## hexagonal carborundum (SiC) [P6$_3$mc, #186], interstitial He at the triple Shockley stacking fault (5,3) on (0001), 4H polytype, Zhdanov notation read towards the Si face, charge state 0
r²SCAN (VASP) results
q$_{Bader}$(He) at the lowest-energy site near the fault centre: -0.1 e
shortest He–Si distance at the lowest-energy site near the fault centre: 2.009 angstrom